DFT results

| Formula | Space group | System | Method | Work function Φ [eV] |
|---|---|---|---|---|
| Hf<sub>3</sub>Zr<sub>3</sub>AuSb<sub>2</sub> | No. 189 | (10-10) surface plane, 20.0 Å slab | r2SCAN | 4.01 |